Calculated properties

NaHgAs (P4/nmm, tetragonal) by r²SCAN with spin-orbit coupling => signed inversion gap at the r2SCAN level (positive if normal, negative if inverted) -0.33 eV